First-principles data

When an ordered monolayer of the alcohol C8H18O (R-OH → RO* + ½ H2, R = octyl) on clean Mo(110) (4.77 molecules per nm², 1 per cell) is calculated with rev-vdW-DF2 (remark: this kind of calculation missed its lab check), the SAM thickness (uncoated surface's top atom to molecules' top atom, H atoms excluded) is 10.0 Å.
When an O atom (bonded to 1 In, 1 Ga and 2 Zn; 3.72 Å from the defect) at an O vacancy holding one H (charge -1; as H on metal; the missing O was bonded to 1 Ga and 2 Zn; nearest metals Zn at 1.2 Å, Zn at 1.8 Å, Ga at 1.9 Å, Zn at 3.3 Å and Ga at 3.8 Å) in low-density non-crystalline InGaZnO4 (mass density 5.53 g/cm³) is calculated with LAK on r²SCAN geometries (remark: such values missed their lab check; a learned potential made the glass; it may ionize in a larger cell; metals trap two of the electrons, and in HSE06 such forms are almost never as stable as charge +1), the ¹⁷O quadrupole coupling C_Q (eQV_zz/h) is -2.83 MHz.
When the bimolecular gas-phase addition step HBr + MoO2Cl2 → MoO(OH)BrCl2 is calculated with ωB97X-D3(BJ), the H–Br distance in the product (broken bond) is 2.83 Å, the Mayer bond index for the cleaved H-Br bond in the product is 0.00, the Mo-Br distance in the product (new bond) is 2.49 Å, the Mayer's bond order for the new molybdenum-bromine bond in the reaction product is 0.98, the H-O distance in the product (new bond) is 0.97 Å and the Mayer's bond order for the new hydrogen-oxygen bond in the reaction product is 0.93.
We ran HSE06 on r²SCAN geometries on an In atom (bonded to 6 O; 3.64 Å from the defect) at interstitial H (charge -1; as H on metal; nearest metals In at 2.0 Å, In at 2.0 Å, Ga at 3.0 Å, Ga at 3.2 Å and In at 3.5 Å) in amorphous In-Ga mixed oxide with a molar In-to-Ga ratio of 2:1 (remark: such values missed their lab check, which had only other elements; a learned potential made the glass; usually not the lowest form at this charge; includes a lasting rearrangement of the glass) and found that its quadrupole coupling constant C_Q of ¹¹⁵In is 97 MHz.
We ran rev-vdW-DF2 on the reaction HCOOH* → HCO* + OH* on Rh(211) precovered with 1.7 hfac per nm² (1.78 nm² cell, hfac: hexafluoroacetylacetonate) (remark: the layer has a lower arrangement that the search missed; the search may have missed a lower arrangement of the layer) and found that its length of the breaking C-O bond in the transition state is 1.97 Å, its abs(ν_imag) at the TS, rigid slab is 291 cm⁻¹, its net QTAIM charge on the adsorbate in the transition state is -0.47 e and its ZPVE correction to the forward barrier height is -0.10 eV.
We ran BEEF-vdW on rev-vdW-DF2 geometries on an ordered monolayer of the phosphonic acid C11H26NO3P (R-PO(OH)2 → RPO3H* + H*, R = 11-aminoundecyl, H* on a surface anion) on bare wurtzite ZnO(10-10) (2.98 molecules per nm², 1 per cell) (remark: not checked against measurements) and found that its SAM formation energy per molecule vs the unfunctionalized surface and gas-phase precursor (negative if exothermic) is -3.71 eV.
We ran LAK on r²SCAN geometries on an O atom (neighbours Ga at 1.88 Å (which has 3 O), Zn at 1.92 Å (4 O), In at 2.09 Å (5 O); 2.92 Å from the defect) at an O vacancy (charge 0; the missing O was bonded to 3 Ga and 1 Zn; nearest metals Ga at 1.4 Å, Ga at 1.8 Å, Ga at 2.4 Å, Zn at 2.5 Å and Ga at 3.7 Å) in amorphous In-Ga-Zn-O (In:Ga:Zn = 1:4:1) (remark: such values missed their lab check; a learned potential made the glass) and found that its ¹⁷O quadrupole coupling C_Q (eQV_zz/h) is 4.88 MHz and its quadrupolar asymmetry is 0.48.
When vacancy-mediated K diffusion in IrO2 in P4_2/mnm, No. 136 (on Ir's site, paired with a vacancy of Ir, rich limits set by the pure elements or spontaneous vacancies, ignoring other compounds) is calculated with optB86b-vdW on r²SCAN geometries (remark: the same calculation in r2SCAN missed its lab check; a structure wasn't relaxed in its final electronic state; an upper bound; diffusion in real samples may be far faster), the diffusion activation energy at the equilibrium vacancy concentration under Ir-rich conditions is 6.87 eV and the diffusion activation energy at the equilibrium vacancy concentration under O-rich conditions is 4.03 eV.
We ran optB86b-vdW on r²SCAN geometries on vacancy-mediated Pd diffusion in Ti3SiC2 in P6_3/mmc, No. 194 (on Si's site, paired with a vacancy of Si) (remark: the same calculation in r2SCAN missed its lab check) and found that its Ea for diffusion at constant cv is 0.74 eV.
We ran r2SCAN on an O atom (bonded to 2 In and 1 Ga; 3.00 Å from the defect) at an O vacancy (charge +2; the missing O was bonded to 4 In; nearest metals In at 2.3 Å, In at 2.5 Å, In at 2.6 Å, In at 2.9 Å and In at 3.2 Å) in amorphous In-Ga-Zn-O (In:Ga:Zn = 3:2:1) (remark: such values missed their lab check; a learned potential made the glass) and found that its ¹⁷O quadrupole coupling C_Q (eQV_zz/h) is 4.34 MHz and its quadrupolar asymmetry is 0.45.
We ran transition-state theory on r²SCAN+rVV10 on a single Ir adatom at an A step (with a square microfacet) of Au(111) (remark: this method missed its lab check on barriers; the adatom is metastable, as it's lower once it enters or rearranges the surface; the prefactor is assumed, and may be tenfold off) and found that its adatom jump rate per path on the terrace at 25 °C is 2e+09 s⁻¹, its adatom jump rate per path on the terrace at 100 °C is 8.7e+09 s⁻¹, its adatom jump rate per path on the terrace at 250 °C is 4.7e+10 s⁻¹ and its adatom jump rate per path on the terrace at 400 °C is 1.2e+11 s⁻¹.
We ran LAK on r²SCAN geometries on an O atom (bonded to 4 Zn at 1.92 to 2.16 Å) in amorphous Ga-Zn mixed oxide with a molar Ga-to-Zn ratio of 1:2 (defect-free, quenched sample 3) (remark: such values missed their lab check; a learned potential made the glass) and found that its ¹⁷O quadrupole coupling C_Q (eQV_zz/h) is -1.37 MHz.
When the Nb_{Hf}-S_{O} complex in monoclinic HfO2 (charge 0, spin 1/2, on the O site with 3 Hf at a mean 2.08 Å, about C1 symmetry, nucleus: Nb with 6 O at 2.09 to 2.23 Å and 1 S at 2.31 Å, part of the defect and with the most spin) is calculated with r²SCAN on HSE06 geometries (remark: transition-metal guests' couplings missed their lab check; much of the isotropic part may be the PAW potential's error; the PAW potential put a test molecule's isotropic part far off; the orbital term is left out, and may be large; in a test radical the isotropic part was over 25% off the all-electron value), the ⁹³Nb isotropic hyperfine coupling constant is -232 MHz.
We ran r²SCAN+rVV10 on Sr:Hf0.5Zr0.5O2 in the antipolar Pbca phase, 3.12 cation% Sr, with compensating V_O on 1.56% of O sites (clamped to the polar phase's (001) plane at +3% biaxial strain, in its own lowest orientation, one quasi-random Zr16Hf15SrO63 cell) and found that its effective coordination number of oxygen is 3.3 and its mean bond length of oxygen atoms is 2.154 Å.
When the cleavage of the Ga–O bond by aqueous HF2⁻ in the GaF2(H2O)-OGa(OH)2(H2O) cluster model of Ga2O3 (3 further explicit waters, etchant at 1 mol/L, a path on which the metal first binds the new group) is calculated with ωB97M-V/C-PCM//B3LYP-D4 (remark: this method missed its lab check; the metal has fewer neighbors than in many solids, so may react far more easily than its film; the metal may hold too few waters; ωB97M-V's barriers on metals are below measured ones; forms with a further bridge, which can be much lower, were left out), the effective activation Gibbs energy at 25 °C (maximum rise above the lowest preceding minimum, reactants included) is 38.2 kJ/mol and the decadic logarithm of the Eyring–Polanyi rate per bond in s⁻¹ at 25 °C with etchant at 1 mol dm⁻³ is 6.1.
When a single Hf adatom on Pd(100) is calculated with PBEsol, the distance to the closest Pd atom at the transition state for the easiest surface hop is 2.29 Å, the saddle-point height over the outermost atom of the clean surface, lowest-energy hopping path is 1.58 Å, the Bader charge at the transition state of the lowest-barrier hop is 1.31 e and the magnitude of the Hirshfeld atomic spin population N↑ − N↓ of the adatom at the easiest hop's saddle point is 0.00 μ_B.